Calculated properties

- AlGa2P2As [I-4m2]: GGA-PBEsol elastic constant C13 58.30 GPa, elastic constant C33 122.4 GPa, elastic constant C44 60.14 GPa